First-principles data

gas-phase ion-pair formation e⁻ + PMe2(SiMe3) → PMe(SiMe3)⁺ (rearranged) + CH3⁻ + e⁻; PBE0-D3(BJ)//ωB97X-D3(BJ) (remark: not checked against measurements); thermodynamic threshold (T = 0 K): 9.99 eV
amorphous In-Zn-O with In:Zn = 1:2, In atom (with a share of the trapped electrons; neighbours O at 2.05, 2.13 and 2.23 Å; nearest metal Zn at 2.63 Å; 3.57 Å from the defect) at interstitial H (charge -1; as a hydroxyl; nearest metals Zn at 2.5 Å, In at 2.8 Å, Zn at 2.9 Å, Zn at 3.1 Å and In at 3.1 Å); r²SCAN (remark: not checked against measurements; a learned potential made the glass; it may ionize in a larger cell; metals trap two of the electrons, and in HSE06 such forms are almost never as stable as charge +1; without the cell's charged background, about 0.2 eV higher per unit of positive charge; with the core hole its sign may differ); initial-state In 1s core-level binding energy shift relative to the In average in the defect-free film: 0.04 eV; initial-state In 1s core-level binding energy shift relative to the same atom in the defect-free structure: 0.42 eV
the reaction Rh(C2H4)2(acac)* → Rh(C2H4)2* + acac* on Rh(111) precovered with 7.6 CO per nm², 1.57 nm² cell, acac: acetylacetonate; harmonic transition-state theory on RPBE//rev-vdW-DF2 (remark: the barrier may be far too high, as the path may not begin at the reactant's lowest pose; DFT didn't follow the whole path; may be too fast, as any rise to the separated fragments isn't counted); log10 of the reactive sticking probability at 300 °C, assuming no blocking by the layer: -38.3
α-gallium(III) nitride, V_{Ga}-F_{i}, net spin 0 μB at charge -2 and 1 μB at charge -3; HSE06 (remark: a lower electronic state was found; one charge is never the lowest (negative U); one vibration describes it poorly; from an extrapolated curve; such barriers missed their lab check, and real ones can be far lower); Marcus electron-capture barrier, q = -2: 0.69 eV
cubic Ta (tantalum metal) (Im-3m), random distribution of Zn on the Ta sublattice, 12.0 per 100 lattice sites; GGA-PBEsol; root mean square deviation (RMSD) of atomic positions from the lattice sites: 0.07 Å; peak principal strain w.r.t. the perfect crystal of equal volume, any cell, error up to 2 percentage points: 0.8 %
clean InP(110), etch step SF6(g) → 2 F (each on 1 In) + SF4 (near the surface, with no covalent bond to it) (SF6 breaking its S-F bond), 1.47 nm² cell; r2SCAN+rVV10 (remark: not checked against measurements; a spin crossing wasn't calculated; its electronic state is in doubt); activation barrier in the reverse direction: 1.48 eV
Mg3Pt (P63cm), r2SCAN structure; HSE06 + Boltzmann transport with a constant relaxation time (remark: the same calculation in r2SCAN missed its lab check on Hall coefficients for a constant mean free path; may not be converged); weak-field ordinary Hall coefficient at 295 K with the magnetic field along the a axis: 3.31 ×10⁻¹⁰ m³/C; R_H (ordinary, B → 0, B ∥ c, T = 295 K, negative if electron-like): 0.366 ×10⁻¹⁰ m³/C; direction-averaged ordinary low-field Hall coefficient R_H at 295 K (negative for electrons): 2.33 ×10⁻¹⁰ m³/C
an O vacancy near the interface of amorphous Hf0.5Zr0.5O2 on amorphous SiO2, 1.2 Å into the amorphous Hf0.5Zr0.5O2 from interface 1, total charge +2, reaction: H in the O vacancy + H on a nearby anion → the vacancy + H2; r²SCAN (remark: one path at one site in one model; may include a change elsewhere in the stack; only H's modes are counted; not checked against measurements); change in forward barrier height due to zero-point energy, for hydrogen: -0.174 eV; zero-point vibrational energy (ZPVE) correction to the forward barrier height, deuterium case: -0.123 eV; zero-point vibrational energy correction to the reverse activation barrier, ordinary hydrogen (¹H): -0.047 eV; zero-point shift of the backward barrier, ²H: -0.033 eV; ΔE_ZPE (reaction, H): -0.127 eV; ΔZPE of reaction for D: -0.090 eV